Simulation summary

r²SCAN with spin–orbit coupling + Boltzmann transport with a constant mean free path predicts that monoclinic SrPt2As2 (#14) (r2SCAN structure, axes b < c < a) (remark: the same calculation in r2SCAN missed its lab check; a component's sign depends on the scattering that is assumed; so anisotropic that a polycrystal's value can lie far from the mean) has a directionally averaged low-field Hall coefficient R_0 at T = 295 K of 0.817 ×10⁻¹⁰ m³/C. r²SCAN+rVV10 gives a single N adatom on bare tetragonal W2N(001), of the β-Mo2N type (remark: this method missed its lab check on barriers; the adatom is metastable, as it's lower once it enters or rearranges the surface; the slab's magnetism may be an artefact; the surface is metastable, as it has a lower form) a ΔE_hop, easy direction of 0.674 eV and an adatom migration barrier for hopping in the second most favorable direction of 1.115 eV. DFT (r2SCAN) gives cubic Ta (#229) (under a constant hydrostatic pressure of 4 GPa, in tension along [100], other stresses relaxed, stress and strain counted from the hydrostatic state) a min. Ta-Ta distance at max. stress (neighbors defined at zero strain) of 2.91 Å and a maximum Ta-Ta distance at maximum stress among pairs that are neighbors at zero strain of 3.82 Å. HISS predicts that H-decorated O vacancy near the interface of amorphous Al2O3 on amorphous SiO2 (1.2 Å into the amorphous Al2O3 from interface 1) (remark: one site in one model; the same calculation in HSE06 missed its lab check) has a thermodynamic charge-state transition energy (+1/-1) measured from the valence band top of amorphous Al2O3 of 5.10 eV. ωB97X-D3(BJ) gives gaseous VI3⁺ (doublet, cation of: vanadium triiodide) a charge on the V atom from Hirshfeld population analysis (HPA) of 0.32 e, a Hirshfeld charge per I atom of 0.23 e, an unpaired spin population on vanadium from Hirshfeld analysis of 1.37 and a Hirshfeld spin population ρ_spin of each I of -0.12. B3LYP-D4/C-PCM predicts that the second transition state in the aqueous cleavage of the Si-N bond of SiF-NH at a corner of the cage Si4(NH)6, whose other corners bear H (a cluster model of silicon nitride) by acid hydrolysis with H3O⁺ (3 further explicit waters, etchant at 1 mol/L, associative path; at this point: Si-N breaks and 3 H transfers) has a Si–N distance to the leaving group of 2.460 Å and an unsigned wavenumber of the imaginary mode of 169 cm⁻¹. r²SCAN+rVV10 gives a surface Al atom (bonded to F and 4 O, and to Br of the adsorbate; 1.8 Å below the adsorbate-free surface's top heavy atom) beside intact adsorbed HBr on amorphous Al2O3 with 7.2 F per nm² (coverage 0.90 per nm²) (remark: one small patch, and a learned potential made the glass; the surface is metastable, as it has a lower form; a bond of the surface opens) an Al–F bond length of 1.81 Å, an Al-O bond length (min) of 1.82 Å, a maximum Al–O bond length of 2.07 Å and a r(Al_surf–Br_ads) of 2.65 Å. HSE06 ΔSCF predicts that a C atom (bonded to 3 Si at 1.99 to 2.00 Å; 0.0 Å from the defect's centre; 0.4 Å into the amorphous SiO2 from the interface at the Si face (0001) of 4H-SiC) at a C dangling bond (backed by three Si, a C adatom over a second-layer C) (charge 0; spin moment 1 μB; 0.4 Å into the amorphous SiO2 from the interface at the Si face (0001) of 4H-SiC) in a stack of SiO2 on the polar faces of 4H-SiC (model 2) (remark: atoms' shifts narrowly missed their lab check; one small model of the interface; the mean of any spin-split line; includes this model's interface dipole) has a ΔBE(C 1s) vs. the interior average of defect-free 4H-SiC of 0.55 eV.